RbU2O6 (P4/nmm, no. 129) was studied in LDA, where its R(58.4 nm) from TDDFT equals 7.2 %, its R(30.4 nm) from TDDFT equals 1.87 %, its attenuation length at a wavelength of 58.4 nm from time-dependent DFT equals 8.2 nm and its attenuation length at a wavelength of 30.4 nm from time-dependent DFT equals 14.0 nm.
CoV2O4 (I41/amd) was studied in LDA, where its R(58.4 nm) from TDDFT equals 9.6 %, its R(30.4 nm) from TDDFT equals 1.1 %, its attenuation length at a wavelength of 58.4 nm from time-dependent DFT equals 7.9 nm and its attenuation length at a wavelength of 30.4 nm from time-dependent DFT equals 12.7 nm.